DFT results

According to PBEsol on HSE06 geometries, sulfur at the oxygen position (S(O)) in corundum (Al2O3) (charge +1, spin 1/2, about C2 symmetry, nucleus: Al with 5 O at 1.77 to 2.09 Å and 1 S at 2.28 Å, 2.28 Å from the atom with the most spin, mean of 2 alike) (remark: this charge is never the stable one; the isotropic part lacks core polarization) has an isotropic ²⁷Al hyperfine coupling a of 4.55 MHz and an axial ²⁷Al hyperfine coupling b (A∥ = a + 2b) of 2.53 MHz.

At the hybrid DFT (HSE06) level, palladium at the aluminum position (Pd(Al)) in wurtzite AlN (charge +1, spin 1, about C3v symmetry, nucleus: Al with 4 N at 1.87 to 1.89 Å, 3.18 Å from the atom with the most spin, mean of 6 alike) (remark: the isotropic part lacks core polarization) shows an isotropic ²⁷Al hyperfine coupling a of -1.42 MHz and an axial ²⁷Al hyperfine coupling b (A∥ = a + 2b) of 0.77 MHz.